Calculated properties

Calculations on the (110) surface of WPd4Au (Pmmm) (9.1 Å film) with HSE12 yield a calculated VBM–CBM gap of 0.00 eV.
Calculations on Ru$_2$Y$_4$Mg$_3$ (P2/m) with TM yield an electronic density of states near the Fermi level (within about 0.4 eV) of 0.811 states/eV per atom.